{"compound": "ordered Al0.5Sc0.25In0.25N", "space_group": "P2/m, No. 10", "system": "under uniaxial strain of +1.6% in the [001] direction", "method": "SevenNet-l3i5+D3(BJ) (machine-learned potential)", "V/N [A^3/atom]": 10}
{"compound": "CrCd2P2O9", "space_group": "Cc, No. 9", "method": "PBE+U", "V/N [A^3/atom]": 15}